Formula & Symmetry & Case & Method & Result \\
\hline
RuIrNi4Al2C & P4/mmm & uniaxial [110] strain of +1.2% & LDA & density of states within about 0.4 eV of the Fermi energy 0.663 states/eV per atom \\
Ti4NO & I4_1md & - & optB86b-vdW & density of states within about 0.4 eV of the Fermi energy 0.557 states/eV per atom \\
La3Ag2NiGa2Sn & Amm2 & - & r²SCAN+rVV10 & density of states within about 0.4 eV of the Fermi energy 0.601 states/eV per atom \\
Ta6NbWC4N4 & Fmm2 & +2% uniaxial strain along [010], other dimensions held & HSE06 & density of states within about 0.4 eV of the Fermi energy 0.352 states/eV per atom \\
Ti10ON & P-1 & uniaxial [001] strain of +2%, laterally clamped & PBEsol & density of states within about 0.4 eV of the Fermi energy 0.905 states/eV per atom; elastic strain energy 4.583 meV/atom; uniaxial stress (tension positive) 4.857 GPa \\
Ge5Si7C4 & Pm & - & LDA & density of states within about 0.4 eV of the Fermi energy 0.078 states/eV per atom \\
HfMnRhFe & P4_222 & - & r²SCAN & density of states within about 0.4 eV of the Fermi energy 0.811 states/eV per atom; spin polarization around the Fermi energy 16.31 %; maximum local spin moment 3.603 Bohr magnetons \\
MgIr2O6 & Cmmm & - & PBEsol & density of states within about 0.4 eV of the Fermi energy 0.499 states/eV per atom; ΔE vs. P42/mnm order 27.96 meV/atom \\
TaMoCo4 & P-3m1 & - & rMGGAC & density of states within about 0.4 eV of the Fermi energy 1.059 states/eV per atom; spin polarization around the Fermi energy -25.65 %; maximum local spin moment 1.919 Bohr magnetons \\
ReMo3S7Se & P3m1 & - & rVV10 & density of states within about 0.4 eV of the Fermi energy 0.406 states/eV per atom; spin polarization around the Fermi energy 11.38 %; modulus of rigidity (Hill average) 29.13 GPa; Hill Young's modulus EH 73.38 GPa; elastic stiffness constant C11 149.6 GPa; elastic stiffness constant C12 50.78 GPa \\
CuInSe2 & Cmmm & P2/m chemical order, 67% hetero-pairs & HSE06 & density of states within about 0.4 eV of the Fermi energy 0.314 states/eV per atom \\
Si3C2Sn & P3m1 & external pressure of 12 GPa & PBEsol & density of states within about 0.4 eV of the Fermi energy 0.178 states/eV per atom \\
Cu3AsTe4 & Pmn2_1 & - & HSE06 & density of states within about 0.4 eV of the Fermi energy 0.219 states/eV per atom \\
CoAlGe & I-4m2 & - & r²SCAN & density of states within about 0.4 eV of the Fermi energy 0.652 states/eV per atom \\
Zr5Co2SiGe3 & P3m1 & - & PBEsol+SOC & density of states within about 0.4 eV of the Fermi energy 0.718 states/eV per atom; maximum local spin moment 0.822 Bohr magnetons; maximum on-site orbital magnetic moment (absolute value) 0.045 Bohr magnetons \\
FeB-type HfSi & - & - & r²SCAN & density of states within about 0.4 eV of the Fermi energy 0.252 states/eV per atom; modulus of rigidity (Hill average) 102.8 GPa; Hill Young's modulus EH 253.8 GPa; isotropic Poisson ratio (VRH) 0.234; longitudinal sound velocity vl (polycrystalline) 5.407 km/s; isotropic aggregate VS 3.185 km/s \\